DFT results

Crystal & System & Theory & Remark & Result \\
\hline
Rh & $\mathrm{He_{i}}$ migration, path: the lowest for long-range travel & r²SCAN & the same calculation in PBEsol missed its lab check & migration volume (positive if pressure raises the barrier) 0.8 Å³; slope of the migration barrier with tensile biaxial strain in the (111) plane (minimum over orientations) -49 meV/%; slope of the migration barrier with tensile biaxial strain in the (111) plane (maximum over orientations) 9 meV/%; slope of the migration barrier with tensile strain under uniaxial stress along [100] (minimum over orientations) -7 meV/%; slope of the migration barrier with tensile strain under uniaxial stress along [100] (maximum over orientations) -2 meV/% \\
an adatom of B on free-standing monolayer 2H-MoS2 & - & HSE06 & the same atoms are lower as another defect; a charge is only barely stable; such values missed their lab check & transition level above valence band (0/-1) 2.15 eV; transition level below conduction band (0/-1) 0.07 eV; transition level relative to the vacuum level (0/-1) -4.23 eV \\